With HSE06 on r2SCAN geometries, we obtain for the recoil ejection of H from the surface of hydrogen-terminated silicon (111) surface (one H per topmost atom) after uptake of 1.7 HCl per square nanometer (1.15 nm² slab at 0 K, outermost H launched along the outward normal, 1 bond to substrate Si) (remark: the same calculation in r2SCAN missed its lab check on differences between elements' cohesive energies) a frozen-atom removal energy (to take neutral H far away with every atom frozen) of 3.63 eV.

With PBEsol on r2SCAN geometries, we obtain for the recoil ejection of HfF2 from the surface of (-111) surface of monoclinic HfO2, hydroxylated with 2.3 terminal and 2.3 bridging OH groups per nm², after exchange of OH for F at 3.1 per nm² (kick along the outward normal to the entire HfF2 group with the ligands it shares with neighbours, 5 Hf–O and 1 F–Hf surface bonds, Hf 1.85 Å beneath the top atom, cell area 1.31 nm², 0 K) (remark: not checked against measurements) a frozen-atom removal energy (to take neutral HfF2 far away with every atom frozen) of 17.17 eV.